Q: What does rev-vdW-DF2 give for Rh(100) with subsurface interstitial F (F coverage of 1.7 atoms/nm², most favorable site 2.15 to 4.3 Å beneath the surface) (remark: this method missed its lab check on pure metals)?
A: The energy of absorption per F atom from HF gas, releasing ½ H2 gas (negative for exothermic uptake) is 5.17 eV and the relative energy vs. surface F is 5.38 eV.

Q: What does rev-vdW-DF2 give for subsurface interstitial S under the Ta(110) surface (1.6 S atoms/nm², most stable site 2.15 to 4.3 Å deep) (remark: this method missed its lab check on pure metals)?
A: The ΔE_abs of S vs. gas-phase H2S − H2 (negative = exothermic) is -0.07 eV and the relative energy vs. surface S is 3.39 eV.

Q: What does RPBE on rescaled rev-vdW-DF2 geometries give for subsurface interstitial F in the ferromagnetic Co(0001) slab (2.1 fluorine atoms per nm², in the most stable of the sites lying up to 2.15 Å under the surface) (remark: the same calculation in rev-vdW-DF2 missed its lab check on pure metals)?
A: The energy of absorption per F atom from HF gas, releasing ½ H2 gas (negative for exothermic uptake) is 3.94 eV and the relative energy vs. surface F is 4.28 eV.

Task: estimate the BEEF-vdW on rescaled rev-vdW-DF2 geometries result for subsurface fluorine occupying an interstitial position in Si-terminated PtSi(011) (axes b < a < c, 1.3 F atoms/nm², most stable site 2.37 to 4.73 Å deep) (remark: the same calculation in rev-vdW-DF2 missed its lab check on pure metals).
Answer: energy of absorption per F atom from HF gas, releasing ½ H2 gas (negative for exothermic uptake) 2.07 eV and relative energy vs. surface F 3.88 eV